## amorphous InGaZnO_x (In/Ga/Zn molar ratio 2/1/2), 18 non-hydroxyl O atoms (those within 4 Å of the defect) at an O vacancy holding two H (charge +2; as one H on metal and a hydroxyl; the missing O was bonded to 1 In, 1 Ga and 2 Zn; nearest metals Zn at 1.8 Å, Zn at 2.0 Å, Ga at 2.2 Å, In at 2.9 Å and Zn at 3.3 Å)
r²SCAN results
remark: not checked against measurements; a learned potential made the glass; without the cell's charged background, about 0.2 eV higher per unit of positive charge
average initial-state O 1s core-level binding energy shift relative to the same atoms in the defect-free structure: 0.17 eV

## amorphous In-Ga-Zn oxide (In:Ga:Zn = 2:1:1), 11 O atoms (those within 4 Å of the defect) at an O vacancy holding one H (charge -1; as H on metal; the missing O was bonded to 1 In and 2 Ga; nearest metals Ga at 1.8 Å, In at 2.1 Å, Ga at 2.7 Å, In at 3.2 Å and Zn at 3.3 Å)
r²SCAN results
remark: not checked against measurements; a learned potential made the glass; it may ionize in a larger cell; metals trap two of the electrons, and in HSE06 such forms are almost never as stable as charge +1; includes a lasting rearrangement of the glass; without the cell's charged background, about 0.2 eV higher per unit of positive charge
average initial-state O 1s core-level binding energy shift relative to the same atoms in the defect-free structure: 0.08 eV